Calculated properties

DFT (r2SCAN) predicts that Tl3Sc5O12 [R3] has an atomic volume of 13 Å³ per atom.

r2SCAN+rVV10 predicts that RaNbO3 [Pm-3m] has a magnetic moment per atom of 0.0 μ_B/atom.

DFT (r2SCAN) predicts that Ni8Zn2Si14H [Imm2] (spin-unpolarized) has an atomic volume of 13 Å³ per atom.

DFT-PBEsol predicts that a (121)-oriented surface of Ni3B4 [Immm] (spin-unpolarized) has a work function of 5.3 eV.

r2SCAN+D4 predicts that a (001)-oriented surface of Ti2Sb3S4 [P-1] has a γ_surf of 0.1 J m-2.

r2SCAN+rVV10 gives K4AgBiTe [R3m] a magnetic moment per atom of 0.0 μ_B/atom.

r2SCAN+rVV10 predicts that Os2TiSi [Fm-3m] has a theoretical Eg of 0.0 eV.

DFT-PBEsol predicts that Cu5S3 [P63/mmc] has a shear modulus G of 21 GPa and a tensile modulus of 59 GPa.

DFT (r2SCAN) gives MgCd8TeS8 [P-31m] a clamped-ion permittivity ε∞ computed with the r2SCAN functional of 8.24.

DFT (r2SCAN) gives CsCl-type PdAl a ΔEf of -0.9 eV atom⁻¹. In the lab, PdAl (phase not stated) shows a formation enthalpy of -180 kJ/mol.

DFT (r2SCAN) gives a (10-14)-oriented surface of LaO(NO3) (lanthanum oxynitrate) [R32] an E_vac − E_VBM (semilocal DFT) of 5.90 eV and a CBM depth below vacuum (semi-local functional) of 3.76 eV.

DFT (r2SCAN) predicts that CsAlTh2Ti2O10 [P21/c] has a magnetic moment per atom of 0.0 μ_B/atom.

DFT (r2SCAN) gives the (010) surface of Ag15CuGa8B8O32 [C2] a γ_surf of 1.2 J m-2.

DFT (r2SCAN) predicts that the (111) surface of GaSi23 [Pm-3n] (remark: on the Si side of (111), next to Si) has an E_ads(dissociated H2, adjacent fragments, r2SCAN) of -2.14 eV.

HSE06, as a correction to r2SCAN+rVV10 gives the (101) surface of Rb2MgSiTe2Se2 [P21212] an ionisation energy calculated with HSE06 of 4.29 eV and an EA (HSE06) of 1.58 eV.

DFT (r2SCAN) gives Sb2SiO5 [C2/c] a ΔEf of -2.0 eV atom⁻¹.

r2SCAN+U gives LiSr8Co14RuO32 [Pm] a crystal density of 5.69 g/cc.

r2SCAN+rVV10 gives RaBiO3 [Pm-3m] an atomic volume of 17 Å³ per atom.

DFT-PBEsol predicts that Sr3Ge2As4 [P-1] has a crystal density of 4.88 g/cc and a decomposition energy ΔEd (compound minus competing phases) of 20 meV per atom.

r2SCAN+rVV10, with faces that a learned potential relaxed and DFT didn't gives CsCu2NbSe2S2 [P-4] a nanoparticle formation energy ΔEf at a size of 5 nm, using slab models relaxed only with a machine-learned interatomic potential of -0.838 eV atom⁻¹.

DFT (r2SCAN) gives MoFeP [Pnma] a crystal density of 8.48 g/cc, a decomposition energy ΔEd (compound minus competing phases) of 16 meV per atom, an E_coh of 5.02 eV atom⁻¹ and a N(EF) of 0.37 per eV per atom.

DFT (r2SCAN) predicts that Nb2N3 [Immm] has an atomic volume of 12 Å³ per atom.

hybrid DFT (HSE06) predicts that Li4Ca4Si2S5 [P-3m1] has a theoretical Eg of 1.1 eV.

DFT (r2SCAN) gives Zr7N10 [C2/m] (remark: the magnetic order is undecided) a magnetic moment per atom of 0.0 μ_B/atom.

DFT (r2SCAN) gives WSi2N4 [P21/m] a ΔEf of -0.9 eV atom⁻¹.

DD-r2SCANH with spin-orbit coupling predicts that Ag3Al5S9 [C2] has an Eg^dir − Eg (DD-r2SCANH) of 0.04 eV.

r2SCAN+D4 predicts that 2H-vanadium diselenide [P63/mmc] has an atomic volume of 21 Å³ per atom.

hybrid DFT (HSE06) gives PmBO3 [Pnma] (remark: 4f levels left out) a theoretical smallest direct band-gap energy Eg,dir of 6.44 eV.

r2SCAN+rVV10 gives BaAl2Te4 [I422] a crystal density of 4.73 g/cc, a decomposition energy ΔEd (compound minus competing phases) of 9 meV per atom and an E_coh of 3.85 eV atom⁻¹.

G0W0 with spin-orbit coupling predicts that GaSb2S4Cl [P21/m] has a theoretical Eg of 2.6 eV.

DFT (r2SCAN) gives BaInI3 [Pnma] a shear modulus G of 8 GPa and a tensile modulus of 20 GPa.

r2SCAN+rVV10 gives AuSbO4 [P2/m] an atomic volume of 13 Å³ per atom.